DFT results

* LaFePtB2 (F222, orthorhombic): r2SCAN compression modulus 137 GPa
* TaAu2Cu (P4/mmm), neutral Au-on-Ta antisite, 32-atom cell: BEEF-vdW average DOS within approximately ±0.4 eV of the Fermi level 0.552 states/eV per atom
* Mg2ZrIr3 (Cmmm, orthorhombic), (010) facet, thickness t = 6.7 Å: HSE06 E_vac − E_F 4.51 eV
* CuBiSeTe, neutral selenium-on-copper antisite defect in a sheet, 32-atom supercell, elemental reference states: MACE-MPA-0 (machine-learned potential) defect formation enthalpy ΔH_f 1.03 eV
* GdSI, P substituting for S in a sheet, 1 in 12: HSE06 (remark: doubtful) ionization potential (IP) 6.91 eV
* Ga4Al3P3As4 (Imm2, orthorhombic): r2SCAN unit-cell edge length a 3.947 angstrom, lattice parameter b 3.948 angstrom, lattice constant c 39.02 angstrom
* Cu2GeSe3 (Cmc21), (100) surface, 17.5 Å film: HSEsol calculated lowest direct band-gap energy E_dir 1.156 eV [observed: bulk Cu2GeSe3 (Imm2): band gap 0.8 eV (thermal gap)]
* TaNiAl2 (P4/mmm, tetragonal): r2SCAN V/N 14.1 Å³ per atom